Computed values

## gas-phase dissociative electron attachment e⁻ + Ni(dmap) → Ni⁻ + dmap, dmap: 1-dimethylamino-2-propoxo
r2SCAN-D4//ωB97X-D3(BJ) results
remark: not checked against measurements; the double hybrid and the other functionals disagree
thermochemical threshold energy at 0 K: 2.57 eV

## gaseous CuCl(PH3)⁺, doublet, cation of: chloro(phosphine)copper
ωB97X-D3(BJ) results
Cu-Cl distance: 2.065 Å
Cu-P distance: 2.276 Å
Cl-Cu-P angle: 152 degrees

## α-cristobalite SiO2(101) with 4.9 single silanols per nm², O atom (in C6H20GeHfN3O3; bonded to Ge and Hf; accepting an H bond from O) of the adsorbed product of the step Ge-O-H* + Hf(NMe2)4 → Ge-O-Hf(NMe2)3* + HNMe2 (earlier: GeCl4 binds at O-H and loses Cl as HCl, then H2O replaces the grafted group's Cl with OH, releasing HCl (three times)), coverage 0.61 per nm²
r2SCAN ΔSCF on r2SCAN+rVV10 geometries results
remark: not checked against measurements; the product may have lower forms
core-level O 1s binding-energy shift (relative to O bonded to 2 H in gaseous H2O): -3.60 eV
initial-state part of the O 1s shift (relative to O bonded to 2 H in gaseous H2O): -0.08 eV
final-state (screening) part of the O 1s shift (relative to O bonded to 2 H in gaseous H2O): -3.52 eV

## β-Si3N4(0001) with 6.0 NH2 and 6.0 NH per nm², etch step (*N)2(*NH)SiCl + HF(g) → (*N)2SiClF···*NH2 (HF adding across the Si-N back bond (to *NH)), 1.50 nm² cell
r2SCAN+rVV10 results
highest occupied level of the slab (before the step, relative to vacuum): -4.51 eV
lowest unoccupied level of the slab (before the step, relative to vacuum): -0.60 eV
change in the cell's outward dipole (at the transition state, from the surface before the step): -0.08 e Å

## C3H6NO3 monoanion in an aqueous medium, singlet, protonated at alcohol O; ligand, in any protonation state: L-serinate
ωB97M-V/SMD//B3LYP-D4 with no outer waters results
HOMO energy: -9.376 eV
LUMO energy (may be a diffuse state): 1.134 eV
continuum solvation energy: -302.2 kJ/mol
dipole moment (about the center of mass): 9.94 D

## CH2CCl⁻ + H dissociation channel of electron attachment to an isolated C2H3Cl molecule, parent molecule: chloroethylene
B2GP-PLYP-D3(BJ)//ωB97X-D3(BJ) results
remark: not checked against measurements
thermochemical threshold energy at 0 K: 2.91 eV

## clean (100) surface of TiN, reaction MoF6 → MoF5* + F* at a full inhibitor layer of acetylacetone (enol) (bound by Hacac → C5H7O2* + ½ H2; 3.4 per nm²), 1.78 nm² cell
r2SCAN+rVV10 results
remark: not checked against measurements; the top may be a constrained point on the way into the layer
transition-state energy (relative to the separated reactants): -0.79 eV
shift of the transition-state energy by the inhibitor (inhibited less uninhibited surface, each at its best site): 3.77 eV

## the gas-phase abstraction Ni(dmap)2 + OH → Ni(CH3N(CH3)CH2C(CH3)O)(dmap) + H2O, dmap: 1-dimethylamino-2-propoxide
r2SCAN-D4//ωB97X-D3(BJ) results
remark: the same calculation in ωB97M-V missed its lab check on transition metals' reaction enthalpies
reaction enthalpy at 298 K: -132.9 kJ/mol

## layered hexagonal GaN alloyed with Sc (41.7% of the cation sublattice), flat layers imposed, stress-free, one quasi-random Ga28Sc20N48 cell
r2SCAN+rVV10 results
mean Bader charge of Ga: 1.67 e
mean Bader charge of Sc: 1.90 e
mean Bader charge of N: -1.76 e

## gas-phase dissociative ionization e⁻ + SiH2Et → SiHEt⁺ + H + 2 e⁻
B2GP-PLYP-D3(BJ)//ωB97X-D3(BJ) results
remark: not checked against measurements
thermochemical threshold energy at 0 K: 10.87 eV

## reaction 3 Mo(C6H6)2(g) + SiH4(g) → Mo3Si(s) + 6 C6H6(g) + 2 H2(g)
CCSD(T) with measured sublimation enthalpies and rev-vdW-DF2's formation energy of the solid results
reaction enthalpy at 298 K: -6.45 eV

## an adlayer of CH3O on Mo(111), 1.2 nm² cell
r2SCAN+rVV10//rev-vdW-DF2 results
mean formation energy per adsorbate (0.8 per nm², against CH4(g), H2O(g) and H2(g)): -0.34 eV
mean formation energy per adsorbate (3.3 per nm², against CH4(g), H2O(g) and H2(g)): -0.40 eV
mean formation energy per adsorbate (5.8 per nm², against CH4(g), H2O(g) and H2(g)): -0.43 eV
mean formation energy per adsorbate (6.7 per nm², against CH4(g), H2O(g) and H2(g)): -0.42 eV
mean formation energy per adsorbate (8.3 per nm², against CH4(g), H2O(g) and H2(g)): -0.32 eV
mean formation energy per adsorbate (10.0 per nm², against CH4(g), H2O(g) and H2(g)): -0.10 eV

## pristine W(110), H2 adsorbed on a full inhibitor layer of 3-hexyne (bound by hexyne → C6H9* + ½ H2; 3.4 per nm²), 1.48 nm² cell, gas at 10 Pa
transition-state theory on r2SCAN+rVV10 results
remark: this method missed its lab check on layers' densities and losses
log10 of the equilibrium fractional coverage by the intact molecule, ignoring reactions (250 °C): -6.2

## pair of neutral C and Ir atoms in vacuum, lowest electronic state found, classical scattering by the repulsive part of the potential, by centre-of-mass energy
scalar-relativistic Hartree-Fock results
remark: not checked against measurements
momentum-transfer cross section (at 100 eV): 2.56 Å²
momentum-transfer cross section (at 300 eV): 1.60 Å²
momentum-transfer cross section (at 1000 eV): 0.813 Å²
momentum-transfer cross section (at 3000 eV): 0.381 Å²

## HfO2 (Pca21), Sr on Hf's site, in its lowest form at each charge
DFT (r2SCAN) results
remark: not checked against measurements
relaxation volume (charge -2, Fermi level at the valence band top): 14.9 Å³
relaxation volume (charge -2, Fermi level at the conduction band bottom): 11.4 Å³
slope of the formation energy with tensile biaxial strain in the (001) plane (charge -2, Fermi level at the valence band top): -268 meV/%
slope of the formation energy with tensile strain under uniaxial stress along [100] (charge -2, Fermi level at the valence band top): -38 meV/%

## W in place of one Si atom 0.6 Å below the Si-terminated hexagonal MoSi2(10-11) surface
rev-vdW-DF2 results
height of W above the clean surface's top atoms: -0.36 Å
displacement of W from the lattice site: 0.23 Å
distance from W to the nearest Si: 2.58 Å
distance from W to the nearest Mo: 2.63 Å
Bader charge of W: 0.21 e
largest displacement of a host atom: 0.12 Å

## Re-doped 2H-MoTe2 monolayer (free-standing) with Re replacing Mo and a neighbouring adsorbed H atom
hybrid DFT (HSE06) results
remark: the same atoms are lower as another defect; not checked against measurements
binding energy (positive if they attract) (between neutral defects): 0.31 eV

## the gas-phase reaction Ta(NEt)(OtBu)3 → Ta(NEt)(OH)(OtBu)2 + Me2C=CH2
transition-state theory on ωB97M(2)//PBE0-D3(BJ) results
remark: not checked against measurements
log10 of the high-pressure rate constant in s⁻¹ (200 °C): -12.9
log10 of the high-pressure rate constant in s⁻¹ (300 °C): -8.2
log10 of the high-pressure rate constant in s⁻¹ (400 °C): -4.9

## the aqueous cleavage of the Si-O bond of Si(OSiH3)2(SiH3)-OSiH3 (a cluster model of silicon's native oxide) by OH⁻, 3 further explicit waters, etchant at 1 mol/L, associative path
LC-ωPBE-D3(BJ)/SMD//B3LYP-D4 results
remark: this method missed its lab check
Gibbs energy of the reactant complex relative to the separated reactants (25 °C): 43.3 kJ/mol
Gibbs energy of the first transition state relative to the separated reactants (Si-O forms, 25 °C): 51.0 kJ/mol
Gibbs energy of the intermediate relative to the separated reactants (adduct, 25 °C): 9.0 kJ/mol
Gibbs energy of the second transition state relative to the separated reactants (Si-O breaks, 25 °C): 32.7 kJ/mol
Gibbs energy of the product complex relative to the separated reactants (25 °C): -7.2 kJ/mol

## a-InGaZnO4 (low density, 4.75 g/cc), Ga atom (neighbours O at 1.79, 1.80 and 1.84 Å; nearest metal Zn at 2.85 Å; 1.9 Å from the defect) at an O vacancy (charge +1; the missing O was bonded to 2 In and 1 Ga; nearest metals In at 1.6 Å, Ga at 1.9 Å, Zn at 2.5 Å, In at 2.8 Å and Ga at 3.0 Å)
HSE06 on r2SCAN geometries results
remark: not checked against measurements; a learned potential made the glass; this method's Ga and In couplings were 30 to 70% too small in two measured radicals; the isotropic part lacks core polarization; this form is never the stable one in HSE06
isotropic ⁶⁹Ga hyperfine coupling: 386 MHz
principal ⁶⁹Ga hyperfine value (smallest in size): 339 MHz
principal ⁶⁹Ga hyperfine value (middle in size): 342 MHz
principal ⁶⁹Ga hyperfine value (largest in size): 476 MHz

## gas-phase dissociative ionization e⁻ + tBuI → CH3CICH3 + CH3⁺ + 2 e⁻, parent molecule: tert-butyl iodide
B2GP-PLYP-D3(BJ)//ωB97X-D3(BJ) results
remark: this method's mean absolute error is over its lab check's limit
thermochemical threshold energy at 0 K: 13.38 eV

## Ta(NMe2)5 adsorbed on bare rutile TiO2(110), coverage 0.87 per nm², intact
r2SCAN+rVV10 results
remark: not checked against measurements; the gap nearly closes, so it's sensitive to the cell and method; depends on the slab's thickness
adsorption energy (negative if bound): -1.18 eV

## nitrided SiO2/4H-SiC(11-20), Si atom (bonded to 1 O at 1.64 Å, 2 N at 1.76 Å and 1 C at 1.87 Å; 0.8 Å into the 4H-SiC from the interface) in a stack
PBEsol ΔSCF on HSE06 geometries results
remark: atoms' shifts narrowly missed their lab check; one small model of the interface; the frozen core made Si's shifts 12% too large in test molecules
core-level Si 2p binding-energy shift (relative to the mean line inside the 4H-SiC): 1.12 eV
initial-state part of the Si 2p shift (relative to the mean line inside the 4H-SiC): 0.61 eV
final-state (screening) part of the Si 2p shift (relative to the mean line inside the 4H-SiC): 0.51 eV

## Al vacancy migration along the Σ3 [1-10](111) symmetric tilt GB of RuAl (CsCl structure)
DFT (PBEsol) results
remark: not checked against measurements; not relaxed in its magnetic state
migration barrier in the easiest direction minus the bulk's: -0.36 eV
migration barrier in the easiest direction minus the bulk's, plus the segregation energy: -1.70 eV